| formula | method | remark | result |
|---|---|---|---|
| R-3m Y2C(0001) on R-3m Sb2Te3(0001) | r²SCAN+rVV10 | this method failed a lab check: work of separation | work of separation 1.61 J/m² |
| rhombohedral Bi(0001)/rhombohedral Bi₂Te₂Se(0001) interface | r²SCAN+rVV10 | - | minimum distance across the interface d_min 3.71 angstrom; interfacial dipole -0.453 eV |
| F-43m GaN(111)A on P63/mmc MoSe2(0001) | r²SCAN+rVV10 | - | minimum distance across the interface d_min 1.80 angstrom; interfacial dipole -0.0500 eV |
| TiSi₂(010) (Fddd)/tetragonal Nd₂O₂Te(102) interface | r²SCAN+rVV10 | - | minimum distance across the interface d_min 1.78 angstrom; interfacial dipole 1.98 eV |
| CdS0.8125Se0.1875/Hg0.4375Zn0.5625Se on Zn0.125Mg0.875Se(001) | HSE06 + spin-orbit coupling | - | CBO (Hg₀.₄₃₇₅Zn₀.₅₆₂₅Se − CdS₀.₈₁₂₅Se₀.₁₈₇₅) -0.291 eV; VBO (CdS₀.₈₁₂₅Se₀.₁₈₇₅ − Hg₀.₄₃₇₅Zn₀.₅₆₂₅Se) -0.643 eV; calculated energy gap of CdS₀.₈₁₂₅Se₀.₁₈₇₅ 1.91 eV; calculated energy gap of Hg₀.₄₃₇₅Zn₀.₅₆₂₅Se 0.975 eV |
| orthorhombic Ca₃AsN(100)/cubic GaP(110) interface | r²SCAN+rVV10 | - | work of separation 1.09 J/m²; minimum distance across the interface d_min 1.92 angstrom; interfacial dipole -2.87 eV |
| hexagonal Zn(0001)/tetragonal KN₃(100) interface | r²SCAN+rVV10 | - | minimum distance across the interface d_min 2.31 angstrom; interfacial dipole 0.981 eV |
| Ir3W on amorphous HfO2 | r2SCAN | a learned potential made the glass | separated-electrode WF 4.87 eV; W_sep (unrelaxed) 2.14 J/m² |